First-principles data

1. Ce$_5$ThP$_6$ (cerium thorium phosphide) (space group #12): r²SCAN magnetization 0.18 T, spin polarization at E$_F$ 64 %
2. trigonal GdEuNaH6 (space group P3): r²SCAN magnetization 1.48 T
3. Ba$_2$UNpS$_6$ (barium uranium neptunium sulfide) (space group #14): r²SCAN+rVV10 magnetization 0.21 T
4. YHgTc2O8 (space group P-3m1): r²SCAN+rVV10 magnetization 0.049 T, spin polarization at E$_F$ 93 %
5. RbMg(CO$_3$)$_2$ (space group #15): r²SCAN magnetization 0.087 T, spin polarization at E$_F$ -100 %
6. LuFe2B2 (space group I4/mmm): r²SCAN magnetization 0.70 T, spin polarization at E$_F$ 29 %
7. Rb$_2$CdU$_3$S$_8$ (rubidium cadmium uranium sulfide) (space group #160): r²SCAN+rVV10 magnetization 0.16 T
8. TiBe3 (space group R-3m): r²SCAN magnetization 0.27 T, spin polarization at E$_F$ 19 %